Simulation summary

SiH(OH)₂–OSiH₃ + F⁻ reaction in water (Si–O cleavage, cluster model of HSQ), 3 further explicit waters, etchant at 1 mol/L, associative path | DLPNO-CCSD(T)/CBS//B3LYP-D4 plus ωB97M-V/SMD solvation (remark: this method missed its lab check; the change with temperature is unreliable) | log10(k_Eyring/s⁻¹) per bond at 80 °C with 1 mol/L etchant: 2.9
gas-phase reaction e + AlCl(NH₃) → Al(NH₃) + Cl⁺ + 2e | CCSD(T)//ωB97X-D3(BJ) (remark: not checked against measurements; a structure keeps a stray imaginary mode) | thermochemical onset at 0 K: 18.02 eV
H-capped Si₀.₅Ge₀.₅(100)-(2×1) (one H per dimer atom) after uptake of 1.6 HF per nm², reaction HF(g) → HF(surface, split or whole), 1.23 nm² cell | RPBE//r2SCAN+rVV10 (remark: r2SCAN+rVV10 missed its lab check on metals; a rebuilt layer, which a real surface needn't reach; one random arrangement of the alloy) | mean differential reaction energy over the range from zero to this coverage: -0.81 eV | avg. reaction energy, initial coverage 0.8 nm⁻², final coverage as stated: -0.94 eV
4H-SiC (P63mc), P on Si's site next to a vacancy of C, 4H polytype, charge +1, on the C site with 4 Si at 1.88 to 1.90 Å and the Si site with 4 C at 1.89 to 1.90 Å, atom: Si with 3 C at 1.86 to 1.88 Å, 1.9 Å from the defect | r2SCAN (remark: the vacancy's electrons may be shared out unevenly) | net Bader charge on Si in the ground state: 2.16 e | change in Si Bader charge relative to the perfect crystal: -0.58 e
Ti (titanium) (P6₃/mmc), 1/3[-1-123](11-22) slip | r2SCAN (remark: not checked against measurements; this method probably overstates the magnetism) | γ_usf with in-plane atomic positions held fixed and relaxation along the plane normal: 1205 mJ/m² | normalised shear displacement at the peak of the γ-line, out-of-plane relaxation only: 0.67 | maximum restoring stress, relaxation along the plane normal only: 10.12 GPa
dehydrated surface of amorphous SiO₂ bearing strained, exposed Si centers and 1.4 free OH groups per square nanometer, reaction MoOCl4 → MoOCl4* (with its Mo=O added across a bond of the surface's Si, which opens), 1.45 nm² cell, gas at 10 Pa | transition-state theory on r2SCAN+rVV10 (remark: this method missed its lab check on sticking probabilities; one patch of a glass that a learned potential made; the product can fall back, so it assumes a further step that takes 1 s; the slab has a lower form; with estimated vibrations) | log10 of the net rate per site in s⁻¹ at 150 °C, ignoring competing reactions: 2.3 | log10 of the net rate per site in s⁻¹ at 250 °C, ignoring competing reactions: 0.4 | log10 of the net rate per site in s⁻¹ at 350 °C, ignoring competing reactions: -1.8 | log10 of the net rate per site in s⁻¹ at 450 °C, ignoring competing reactions: -3.4
In-Ga-Zn oxide (amorphous, 4:2:3 metal atomic ratio), Ga atom (bonded to 4 O; 2.99 Å from the defect) at an O vacancy holding one H (charge -1; as H on metal; the missing O was bonded to 3 In; nearest metals In at 1.7 Å, In at 2.1 Å, In at 2.3 Å, Ga at 3.0 Å and Zn at 3.1 Å) | HSE06 on r2SCAN geometries (remark: such values missed their lab check; a learned potential made the glass; it may ionize in a larger cell; metals trap two of the electrons, and in HSE06 such forms are almost never as stable as charge +1) | NQCC C_Q for Ga-71: 6.9 MHz
the gas-phase silylation SiH2Cl2 + SiH4 → SiH3SiHCl2 + H2 | transition-state theory with Eckart tunneling on PW6B95-D3(BJ)//ωB97X-D3(BJ) (remark: not checked against measurements) | log10 of the high-pressure-limit rate constant (cm³ molecule⁻¹ s⁻¹) at 100 °C: -49.5 | log10 of the high-pressure-limit rate constant (cm³ molecule⁻¹ s⁻¹) at 200 °C: -41.8 | log10 of the high-pressure-limit rate constant (cm³ molecule⁻¹ s⁻¹) at 300 °C: -36.7 | log10 of the high-pressure-limit rate constant (cm³ molecule⁻¹ s⁻¹) at 400 °C: -33.1
Ta₄N₃ (I4/mmm), Al on the N site (AlN), an ordered alloy, the lowest of the inequivalent sites, rich limits set by the pure elements or spontaneous vacancies, ignoring other compounds | RPBE on r2SCAN geometries (remark: not checked against measurements) | heat of solution of bulk aluminum at the Ta-rich limit: 5.47 eV | heat of solution of bulk aluminum at the N-rich limit: 5.59 eV
tetragonal (P42/nmc) Hf₀.₅Zr₀.₅O₂ with uncompensated O vacancies on 6.25% of the O sites, stress-free, one quasi-random Hf16Zr16O60 cell | r2SCAN+rVV10 | mean Born effective charge on Hf atoms: 5.48 e | mean Born effective charge on Zr atoms: 4.86 e | mean Born effective charge on O atoms: -2.76 e
3-monolayer-thick MoSe₂ film stacked AbA/BcB/AbA, sites lettered from the bottom, anions in capitals, in an applied vertical field D/ε0, positive upward, atoms held fixed, steps are vacuum above minus below, without the applied field's own drop | HSE06 on r2SCAN+rVV10 geometries (remark: not checked against measurements) | potential step under an external out-of-plane electric field of -2 V/nm: -3318.5 mV | potential step under an external out-of-plane electric field of 0 V/nm: 0.0 mV | potential step under an external out-of-plane electric field of 2 V/nm: 3318.5 mV
reaction MoO2Br2(g) + 1/2 chd(g) → Mo(s) + 1/3 C6H6(g) + CO2(g) + 2 HBr(g), chd: 1,3-cyclohexadiene | ωB97M-V with measured sublimation enthalpies (remark: this method missed its lab check) | enthalpy change of the reaction at 298 K: -0.40 eV